First-principles data

formula	case	functional	remark	zinc-67 quadrupolar coupling C_Q [MHz]
amorphous Ga-Zn oxide (Ga:Zn = 1:2)	Zn atom (bonded to 4 O; 2.86 Å from the defect) at interstitial H (charge +1; as a hydroxyl; nearest metals Ga at 2.2 Å, Ga at 2.4 Å, Zn at 2.5 Å, Zn at 2.7 Å and Zn at 2.9 Å)	HSE06 on r2SCAN geometries	such values missed their lab check; a learned potential made the glass	-29.4
amorphous In-Zn mixed oxide with a molar In-to-Zn ratio of 1:5	Zn atom (bonded to 5 O at 2.02 to 2.27 Å), defect-free, quenched sample 5	LAK on r2SCAN geometries	such values missed their lab check; a learned potential made the glass	-15.0
amorphous Ga-Zn mixed oxide with a molar Ga-to-Zn ratio of 1:5	Zn atom (bonded to 4 O at 1.95 to 1.98 Å), defect-free, quenched sample 4	LAK on r2SCAN geometries	such values missed their lab check; a learned potential made the glass	14.6
amorphous Ga-Zn oxide (Ga:Zn = 1:1)	Zn atom (bonded to 4 O at 1.90 to 2.15 Å), defect-free, quenched sample 3	r2SCAN with semicore states	such values missed their lab check; a learned potential made the glass	-30.7
amorphous In-Zn mixed oxide with a molar In-to-Zn ratio of 1:3	Zn atom (bonded to 4 O at 1.99 to 2.10 Å), defect-free, quenched sample 5	LAK on r2SCAN geometries	such values missed their lab check; a learned potential made the glass; the sign means little, as η is near 1	-16.2
amorphous indium gallium zinc oxide with an atomic ratio of In:Ga:Zn = 1:3:6	Zn atom (bonded to 4 O; 3.15 Å from the defect) at an O vacancy (charge 0; the missing O was bonded to 4 Zn; nearest metals Zn at 1.6 Å, Zn at 1.8 Å, Zn at 1.8 Å, Zn at 2.9 Å and Zn at 3.1 Å)	LAK on r2SCAN geometries	such values missed their lab check; a learned potential made the glass	18.5
amorphous In-Zn mixed oxide with a molar In-to-Zn ratio of 1:2	Zn atom (bonded to 4 O; 3.62 Å from the defect) at an O vacancy (charge 0; the missing O was bonded to 1 In and 2 Zn; nearest metals Zn at 1.6 Å, Zn at 1.6 Å, In at 1.9 Å, Zn at 3.3 Å and Zn at 3.4 Å)	HSE06 on r2SCAN geometries	such values missed their lab check; a learned potential made the glass	16.6